Within DD-PBE0 on HSE06 geometries, N on O's site next to Sn on Ga's site in InGaZnO4 [P2/m] (Ga and Zn ordered in rows, charge +1, spin 1/2, on the O site with 2 Ga and 2 Zn at a mean 2.03 Å, about C1 symmetry, nucleus: Ga with 4 O at 1.86 to 2.23 Å and 1 N at 1.92 Å, 1.92 Å from the atom with the most spin) (remark: the isotropic part lacks core polarization) is found to have an isotropic hf interaction constant a of ⁶⁹Ga of -101 MHz and a b(⁶⁹Ga) (axial hf term, A∥ = a + 2b) of -1.19 MHz. Within r²SCAN with HSE06 band edges, a Ga atom occupying an Y lattice site in Al$_{3}$YN$_{4}$ [Cm] (ordered alloy, under the most favorable growth conditions for the defect, Δμ_Ga = 0 eV and Δμ_Y = -2.62 eV relative to the elemental phases) (remark: the host itself is unstable; the chemical potentials are unsure; not checked against measurements) is found to have a formation energy (charge +2, Fermi level at VBM) of -2.62 eV, a formation energy (charge 0, Fermi level at VBM) of -2.12 eV and a defect formation energy at mid-gap of -2.12 eV. Within r²SCAN+rVV10, a short-circuited TiN(111)/Hf$_{0.5}$Zr$_{0.5}$O$_{2}$(001)/TiN(111) capacitor with a polar Pca2_1 film and Ti-terminated electrodes (8 cation planes thick, ordered alloy, rock-salt TiN strained to fit the film, abrupt single-domain model, polarization counted from cubic fluorite, with 1 O added for each outermost cation at its top interface, polarized away from the top interface, at the interface that the polarization points away from) (remark: not checked against measurements; the film became distorted at an interface) is found to have a N$_{contacts}$/A for O(film)–Ti(electrode) of 40.4 per nm², a minimum distance between O in the film and Ti in the electrode of 1.90 Å, an average O(film)–Ti(electrode) contact distance of 2.17 Å, a N$_{contacts}$/A for Hf(film)–Ti(electrode) of 13.9 per nm², a minimum distance between Hf in the film and Ti in the electrode of 3.11 Å and an average Hf(film)–Ti(electrode) contact distance of 3.54 Å. Within HSE06 ΔSCF on r²SCAN+rVV10 geometries, an N atom (in C11H25HfN3; bonded to H, 2 C and Hf; donating an H bond to O; N-C 1.47 to 1.48 Å, N-Hf 2.39 Å) of reacted HfCp(NMe2)3 (turned into C11H25HfN3 (with H2 from the slab, on O)) on (0001) face of low quartz (α-SiO$_{2}$), terminated by geminal silanols at 9.7 per nm² (adsorbate coverage of 0.70 per nm²) (remark: its lab check passed, but had no case like this; other products may be lower) is found to have a N 1s core-electron binding energy (CEBE) from the adsorbate-free substrate's vacuum level on a scale anchored to one measured line of 406.22 eV. a free-standing (010) film of 7 cation layers cut from brookite (Pbca) TiO2 (indexed on a 9.2 × 5.4 × 5.1 Å cell, bare) was studied in r²SCAN+rVV10 (remark: not checked against measurements), where its ⟨d$_{bond}$⟩ in cation layer 1 from the surface (both faces averaged) equals 1.873 Å, its ⟨d$_{bond}$⟩ in cation layer 2 from the surface (both faces averaged) equals 1.932 Å, its ⟨d$_{bond}$⟩ in cation layer 3 from the surface (both faces averaged) equals 1.940 Å and its ⟨d$_{bond}$⟩ in cation layer 4 from the surface (both faces averaged) equals 1.941 Å. a lone Au atom on free-standing graphene with a six-atom hole made by deleting a single ring (adatom binding site, substrate supercell of 66 atoms) was studied in r²SCAN+rVV10, where its work function on the side with the atom equals 4.55 eV. Within HSE06 on r²SCAN geometries, a Zn atom (bonded to 4 O at 1.94 to 2.00 Å) (the higher in coupling of 2 such) in amorphous In-Ga-Zn oxide (In:Ga:Zn = 3:1:2) (defect-free, quenched sample 2) (remark: such values missed their lab check; a learned potential made the glass) is found to have a ⁶⁷Zn NMR quadrupolar coupling parameter C_Q of 30.5 MHz. the gas-phase dissociative ionization e⁻ + HNEtMe → NEtMe + H⁺ + 2 e⁻ (parent molecule: ethylmethylamine) was studied in CCSD(T)//ωB97X-D3(BJ), where its thermodynamic threshold energy at 0 K equals 17.56 eV. the gas-phase reaction Pt(dmp)2 → Pt(dmp) + dmp (dmp: 3-dimethylaminopropyl) was studied in a collision-limit estimate on r²SCAN-D4//PBE0-D3(BJ) (remark: not checked against measurements), where its maximum possible log10 k∞ at 200 °C, k∞ in s⁻¹ equals -20.6, its maximum possible log10 k∞ at 300 °C, k∞ in s⁻¹ equals -13.0 and its maximum possible log10 k∞ at 400 °C, k∞ in s⁻¹ equals -7.6. a free-standing (110) film of 4 cation layers cut from rutile (P42/mnm) GeO2 (2×1 cell, with 5 H2O taken up on each face per 36 Å² cell) was studied in r²SCAN on r²SCAN+rVV10 geometries (remark: not checked against measurements; some molecules are loosely bound and turn easily; sensitive to the arrangement of H), where its vacuum-level difference ΔE$_{vac}$ between the two sides (absolute value) equals 0.00 eV. the gas-phase dissociative ionization e⁻ + BMeI → BI + CH3⁺ + 2 e⁻ was studied in r²SCAN-D4//ωB97X-D3(BJ) (remark: not checked against measurements), where its thermodynamic threshold energy at 0 K equals 13.33 eV. gaseous AlCl3(AsH3) (name: (arsine)trichloroaluminium) was studied in binary-encounter-Bethe (BEB) theory on Hartree-Fock orbitals with an ωB97M-V threshold (remark: not checked against measurements), where its peak value of the total electron ionisation cross-section Q$_{ion}$ equals 16.4 Å² and its electron energy at the ionization cross section maximum equals 66 eV.